Computed values

According to HSE06, Cd2OSe in #115 has a calculated band gap of 0.42 eV. According to r2SCAN+D3(BJ), F2OTe in #1 has a calculated band gap of 3.63 eV.